{"formula": "hexagonal Ti₂V₃Ru", "sg": "P6₃/mmc, No. 194", "xc": "r2SCAN", "ε″ (interband, 3 eV)": 21, "ε″ (interband, 5 eV)": 8.7}
{"formula": "tetragonal La₃Cu₄P₄O₂", "sg": "I4/mmm, No. 139", "xc": "r2SCAN", "ε″ (interband, 0.5 eV)": 13, "ε″ (interband, 0.75 eV)": 4.7, "ε″ (interband, 1 eV)": 5.2, "ε″ (interband, 1.25 eV)": 8.7, "ε″ (interband, 1.5 eV)": 5.8, "ε″ (interband, 2 eV)": 4.1}
{"formula": "V5Ir", "sg": "Cmmm", "xc": "r2SCAN", "ε″ (interband, 3 eV)": 26, "ε″ (interband, 5 eV)": 10}
{"formula": "TaPt3Zn2", "sg": "P4/mmm", "xc": "r2SCAN", "ε″ (interband, 3 eV)": 12, "ε″ (interband, 5 eV)": 8.2}
{"formula": "rhombohedral Ba₄Ag₃", "sg": "R-3m, No. 166", "xc": "r2SCAN", "ε″ (interband, 0.5 eV)": 67, "ε″ (interband, 0.75 eV)": 29, "ε″ (interband, 1 eV)": 21, "ε″ (interband, 1.25 eV)": 11, "ε″ (interband, 1.5 eV)": 7.3, "ε″ (interband, 2 eV)": 3.0}
{"formula": "monoclinic La₃Pt₂Ge₄", "sg": "C2/m, No. 12", "xc": "r2SCAN", "ε″ (interband, 3 eV)": 13, "ε″ (interband, 5 eV)": 8.7}
{"formula": "tetragonal La₂ScIr₄As₃", "sg": "P-4m2, No. 115", "xc": "r2SCAN", "ε″ (interband, 0.5 eV)": 28, "ε″ (interband, 0.75 eV)": 27, "ε″ (interband, 1 eV)": 24, "ε″ (interband, 1.25 eV)": 18, "ε″ (interband, 1.5 eV)": 13, "ε″ (interband, 2 eV)": 16}
{"formula": "TaV5Mo6", "sg": "Immm", "xc": "r2SCAN", "ε″ (interband, 0.5 eV)": 62, "ε″ (interband, 0.75 eV)": 37, "ε″ (interband, 1 eV)": 29, "ε″ (interband, 1.25 eV)": 28, "ε″ (interband, 1.5 eV)": 29, "ε″ (interband, 2 eV)": 27}
{"formula": "hexagonal Sc₃Rh₂Ga₃Ge", "sg": "P-62m, No. 189", "xc": "r2SCAN", "ε″ (interband, 3 eV)": 16, "ε″ (interband, 5 eV)": 8.2}
{"formula": "tetragonal Ca₂Ni₃IrGe₄", "sg": "P-4m2, No. 115", "xc": "r2SCAN", "ε″ (interband, 3 eV)": 8.0, "ε″ (interband, 5 eV)": 7.3}
{"formula": "CaYPt4Si4", "sg": "P4mm", "xc": "r2SCAN", "ε″ (interband, 0.5 eV)": 54, "ε″ (interband, 0.75 eV)": 43, "ε″ (interband, 1 eV)": 38, "ε″ (interband, 1.25 eV)": 29, "ε″ (interband, 1.5 eV)": 17, "ε″ (interband, 2 eV)": 9.9}
{"formula": "tetragonal Zn₈Al", "sg": "I4/mmm, No. 139", "xc": "r2SCAN", "ε″ (interband, 3 eV)": 12, "ε″ (interband, 5 eV)": 1.6}
{"formula": "monoclinic La₄GaTeS₂", "sg": "P2/m, No. 10", "xc": "r2SCAN+rVV10", "ε″ (interband, 3 eV)": 4.4, "ε″ (interband, 5 eV)": 7.4}
{"formula": "hexagonal Th₆CoTl₂", "sg": "P-62m, No. 189", "xc": "r2SCAN", "ε″ (interband, 3 eV)": 12, "ε″ (interband, 5 eV)": 6.6}
{"formula": "Ti4C2S", "sg": "Cmcm", "xc": "r2SCAN", "ε″ (interband, 0.5 eV)": 64, "ε″ (interband, 0.75 eV)": 54, "ε″ (interband, 1 eV)": 38, "ε″ (interband, 1.25 eV)": 28, "ε″ (interband, 1.5 eV)": 22, "ε″ (interband, 2 eV)": 17}
{"formula": "orthorhombic YCuAl₃", "sg": "Pnma, No. 62", "xc": "r2SCAN", "ε″ (interband, 0.5 eV)": 42, "ε″ (interband, 0.75 eV)": 41, "ε″ (interband, 1 eV)": 38, "ε″ (interband, 1.25 eV)": 36, "ε″ (interband, 1.5 eV)": 32, "ε″ (interband, 2 eV)": 31}
{"formula": "orthorhombic YPt₆Cu₆", "sg": "Immm, No. 71", "xc": "r2SCAN", "ε″ (interband, 3 eV)": 14, "ε″ (interband, 5 eV)": 5.5}
{"formula": "monoclinic Gd₃Ni₂", "sg": "C2/m, No. 12", "xc": "r2SCAN", "ε″ (interband, 3 eV)": 12, "ε″ (interband, 5 eV)": 5.4}
{"formula": "TiPdZn", "sg": "P63/mmc", "xc": "r2SCAN", "ε″ (interband, 0.5 eV)": 32, "ε″ (interband, 0.75 eV)": 44, "ε″ (interband, 1 eV)": 42, "ε″ (interband, 1.25 eV)": 47, "ε″ (interband, 1.5 eV)": 38, "ε″ (interband, 2 eV)": 28}
{"formula": "hexagonal YRh₃Sn₂", "sg": "P6mm, No. 183", "xc": "r2SCAN", "ε″ (interband, 3 eV)": 11, "ε″ (interband, 5 eV)": 8.6}
{"formula": "monoclinic La₆Ir₃Au₂", "sg": "C2/m, No. 12", "xc": "r2SCAN", "ε″ (interband, 0.5 eV)": 79, "ε″ (interband, 0.75 eV)": 37, "ε″ (interband, 1 eV)": 36, "ε″ (interband, 1.25 eV)": 28, "ε″ (interband, 1.5 eV)": 22, "ε″ (interband, 2 eV)": 11}
{"formula": "tetragonal Hf₂VPtN", "sg": "P4/mmm, No. 123", "xc": "r2SCAN", "ε″ (interband, 0.5 eV)": 46, "ε″ (interband, 0.75 eV)": 30, "ε″ (interband, 1 eV)": 26, "ε″ (interband, 1.25 eV)": 21, "ε″ (interband, 1.5 eV)": 20, "ε″ (interband, 2 eV)": 20}
{"formula": "tetragonal BaSrCa₂Rh", "sg": "P4/mmm, No. 123", "xc": "r2SCAN", "ε″ (interband, 3 eV)": 5.9, "ε″ (interband, 5 eV)": 2.0}
{"formula": "Ta2Ir2In", "sg": "P4/mbm", "xc": "r2SCAN", "ε″ (interband, 3 eV)": 19, "ε″ (interband, 5 eV)": 14}
{"formula": "tetragonal Cs₂Sc₂Sb₂S", "sg": "I4/mmm, No. 139", "xc": "r2SCAN+rVV10", "ε″ (interband, 3 eV)": 7.5, "ε″ (interband, 5 eV)": 5.9}
{"formula": "RuO2", "sg": "Pa-3", "xc": "r2SCAN", "ε″ (interband, 3 eV)": 4.6, "ε″ (interband, 5 eV)": 5.9}
{"formula": "hexagonal NbFeB₄", "sg": "P6/mmm, No. 191", "xc": "r2SCAN", "ε″ (interband, 0.5 eV)": 41, "ε″ (interband, 0.75 eV)": 43, "ε″ (interband, 1 eV)": 37, "ε″ (interband, 1.25 eV)": 38, "ε″ (interband, 1.5 eV)": 31, "ε″ (interband, 2 eV)": 28}
{"formula": "tetragonal Pt₄Cu₃Ga", "sg": "I4/mmm, No. 139", "xc": "r2SCAN", "ε″ (interband, 3 eV)": 14, "ε″ (interband, 5 eV)": 5.5}
{"formula": "rhombohedral CaPdCu₂Ga₄", "sg": "R-3m, No. 166", "xc": "r2SCAN", "ε″ (interband, 0.5 eV)": 48, "ε″ (interband, 0.75 eV)": 28, "ε″ (interband, 1 eV)": 24, "ε″ (interband, 1.25 eV)": 27, "ε″ (interband, 1.5 eV)": 18, "ε″ (interband, 2 eV)": 12}
{"formula": "rhombohedral Sc₄MgCuGa₂", "sg": "R-3m, No. 166", "xc": "r2SCAN", "ε″ (interband, 3 eV)": 11, "ε″ (interband, 5 eV)": 9.1}
{"formula": "rhombohedral Zr₂VMn₃", "sg": "R-3m, No. 166", "xc": "r2SCAN", "ε″ (interband, 3 eV)": 16, "ε″ (interband, 5 eV)": 9.8}
{"formula": "orthorhombic Ag₂SbSe₂S", "sg": "Cmc2₁, No. 36", "xc": "r2SCAN+rVV10", "ε″ (interband, 0.5 eV)": 29, "ε″ (interband, 0.75 eV)": 13, "ε″ (interband, 1 eV)": 6.5, "ε″ (interband, 1.25 eV)": 3.1, "ε″ (interband, 1.5 eV)": 1.7, "ε″ (interband, 2 eV)": 1.2}